First-principles data

r²SCAN+rVV10 predicts that monoclinic CrTiO5(021) [C2/c, no. 15] (spin-restricted) has a surface energy per unit area of 0.61 J/m2.

r²SCAN+rVV10 gives monoclinic In2AlTeI3 [P21, no. 4] a formation energy per atom of -0.52 eV atom⁻¹.